Computed values

Within r2SCAN+U, V<sub>3</sub>O<sub>2</sub>F<sub>5</sub> in Immm, orthorhombic (300 K) is found to have a median speed (heat carriers along the best direction) of 2.8 km/s and a median lifetime (heat carriers along the best direction) of 27 ps. Within r2SCAN+rVV10, AuAsS in Pca2<sub>1</sub>, orthorhombic (300 K) is found to have a median speed (heat carriers along the best direction) of 2.0 km/s and a median lifetime (heat carriers along the best direction) of 48 ps.